First-principles data

Ba₅BiAs₂ [I4/mcm, no. 140], V_Ba (q = 0) (4-fold site), 32-atom cell | r2SCAN meta-GGA | average outward relaxation of the first-neighbor shell around the defect 0.154 Å | largest displacement of a host atom 0.267 Å
CoRh₃As₄P₄ [P1, no. 1] | WC (remark: doubtful) | average electron effective mass 1.05 m0